DFT results

Within r2SCAN, MnNi₃Te₄ (space group P4̄3m) (remark: not the ground state) is found to have a density of states within about 0.4 eV of the Fermi level of 0.801 states/eV per atom, a spin polarisation near the Fermi level of 9.76 % and a largest spin moment on one atom of 3.691 μB.
Within mBEEF, Sr2MgAu4In3 (space group C222) is found to have a density of states within about 0.4 eV of the Fermi level of 0.470 states/eV per atom.
Y₂MnIr₄Si₃ (space group P4̄m2) was studied in HSE06 (remark: not the ground state), where its density of states within about 0.4 eV of the Fermi level equals 0.387 states/eV per atom, its spin polarisation near the Fermi level equals -0.62 % and its largest spin moment on one atom equals 4.051 μB.
Within PBEsol, a neutral Ge-site vacancy in CaPdRhGe₂ (space group I4̄m2) (25 atoms per supercell) is found to have a density of states within about 0.4 eV of the Fermi level of 0.516 states/eV per atom.
Pd incorporated on the W sublattice in D019 WIr₃ (space group P6₃/mmc) (1 out of 6) was studied in GAM, where its density of states within about 0.4 eV of the Fermi level equals 0.715 states/eV per atom.
Ni incorporated on the Mn sublattice in Heusler Co₂MnGa (1 out of 8) was studied in PBEsol, where its density of states within about 0.4 eV of the Fermi level equals 0.727 states/eV per atom, its spin polarisation near the Fermi level equals 42.18 %, its net spin moment of the cell equals 31.36 μB and its largest spin moment on one atom equals 2.670 μB.
Within vdW-DF3-opt1, Sc substituting for Hf in Hf4Co7Ge6 (space group Im-3m) (1 in 8) is found to have a density of states within about 0.4 eV of the Fermi level of 0.474 states/eV per atom.
Within r2SCAN+D3(BJ), Sb incorporated on the Se sublattice (site 5 of 5) in Hf₃TiSe₅Te₃ (space group P3m1) (5% Sb doping) is found to have a density of states within about 0.4 eV of the Fermi level of 0.254 states/eV per atom.
Within rVV10, a neutral Ge-site vacancy (site 2 of 4) in Ge₄Bi₃InTe₁₀ (space group Pm) (36 atoms per supercell) is found to have a density of states within about 0.4 eV of the Fermi level of 0.362 states/eV per atom.
Mn substituting for Rh (site 1 of 2) in Rh3Co13 (space group P-6m2) (1 in 9) was studied in r2SCAN+rVV10, where its density of states within about 0.4 eV of the Fermi level equals 0.789 states/eV per atom, its spin polarisation near the Fermi level equals -63.36 %, its net spin moment of the cell equals 83.93 μB and its largest spin moment on one atom equals 3.559 μB.
Within TM, ScTiIrNi (space group F4̄3m) is found to have a density of states within about 0.4 eV of the Fermi level of 0.878 states/eV per atom.
Sn incorporated on the Al sublattice (4-fold site) in Sr₃Pd₂Al₉ (space group Immm) (3.7% Sn doping) was studied in r2SCAN+D3(BJ)-ATM+SOC (remark: doubtful: the cells may differ in a second way, such as a distortion that only some of them made, so their differences needn't come from the stated change), where its density of states within about 0.4 eV of the Fermi level equals 0.350 states/eV per atom.
Ta incorporated on the Nb sublattice in NbPt₆In (space group P4/mmm) (1 out of 4) was studied in GAM, where its density of states within about 0.4 eV of the Fermi level equals 0.365 states/eV per atom.
Within HSE06+D3(BJ), Ta₂Mo₂S₅Se₃ (space group P3m1) is found to have a density of states within about 0.4 eV of the Fermi level of 0.301 states/eV per atom.
Within HSE06, ZrNb5Mo10 (space group I41/amd) (far pair) is found to have a density of states within about 0.4 eV of the Fermi level of 0.532 states/eV per atom.
Within PBEsol, HfTaNb4N6 (space group P-6m2) is found to have a density of states within about 0.4 eV of the Fermi level of 0.241 states/eV per atom, a shear modulus (Hill average) of 203.9 GPa, a Young's modulus (Hill average) of 508.0 GPa, an elastic constant C11 of 611.7 GPa, an elastic constant C12 of 212.3 GPa and an elastic constant C13 of 172.5 GPa.
A neutral Zr vacancy (site 3 of 4) in Zr3CN2 (space group P-6m2) (36-atom cell) was studied in PBEsol, where its density of states within about 0.4 eV of the Fermi level equals 0.326 states/eV per atom.
Within rVV10, Sb substituting for Zr in ZrTiSe4 (space group P2/m) (1 in 4) is found to have a density of states within about 0.4 eV of the Fermi level of 0.305 states/eV per atom.
Within LDA, InBi (space group P4/nmm) is found to have a density of states within about 0.4 eV of the Fermi level of 0.316 states/eV per atom.
Within N12, Sn substituting for In in Pd2InSb (space group P-6m2) (1 in 8) is found to have a density of states within about 0.4 eV of the Fermi level of 0.493 states/eV per atom.
Within HSE06, La₂AsSe (space group I4₁/amd) is found to have a density of states within about 0.4 eV of the Fermi level of 0.324 states/eV per atom.
Within HSE06, La₃RuTe (space group C2/m) is found to have a density of states within about 0.4 eV of the Fermi level of 0.565 states/eV per atom.
Within r2SCAN, As incorporated on the Ge sublattice in BaAu₃Ge (space group C2/m) (1 out of 6) is found to have a density of states within about 0.4 eV of the Fermi level of 0.360 states/eV per atom.
Within rev-vdW-DF2, ZrTe₂ (space group P6₃mc) is found to have a density of states within about 0.4 eV of the Fermi level of 0.327 states/eV per atom.
Within HSE06, MgGa₅ (space group R32) is found to have a density of states within about 0.4 eV of the Fermi level of 0.341 states/eV per atom.
A neutral Rh vacancy in Ir7Rh (space group Fm-3m) (32-atom cell) was studied in HSEsol, where its density of states within about 0.4 eV of the Fermi level equals 0.751 states/eV per atom.
Zr3Ti3Ge2Si (space group P31m) was studied in r2SCAN+D3(BJ)-ATM, where its density of states within about 0.4 eV of the Fermi level equals 0.638 states/eV per atom.
Within HSE06, Ca incorporated on the Sr sublattice in Sr₂Cu₄GeAs₃ (space group C222) (1 out of 6) is found to have a density of states within about 0.4 eV of the Fermi level of 0.247 states/eV per atom.
RhPdZnAl (space group P4mm) was studied in r2SCAN, where its density of states within about 0.4 eV of the Fermi level equals 0.297 states/eV per atom.
Within r2SCAN, a neutral Sc-site vacancy (8-fold site) in MgSc₄PtCu₂ (space group R3̄m) (32 atoms per supercell) is found to have a density of states within about 0.4 eV of the Fermi level of 0.735 states/eV per atom.
Within r2SCAN, a neutral P vacancy (site 4 of 4) in Fe3CoP4 (space group Pm) (32-atom cell) is found to have a density of states within about 0.4 eV of the Fermi level of 0.427 states/eV per atom, a spin polarisation near the Fermi level of -35.61 %, a net spin moment of the cell of 7.987 μB and a largest spin moment on one atom of 1.569 μB.
Zn incorporated on the Ir sublattice in Mn₂IrCo₂PtAl₂ (space group P4̄m2) (1 out of 4) was studied in r2SCAN, where its density of states within about 0.4 eV of the Fermi level equals 0.333 states/eV per atom, its spin polarisation near the Fermi level equals 33.26 %, its net spin moment of the cell equals 38.85 μB and its largest spin moment on one atom equals 3.517 μB.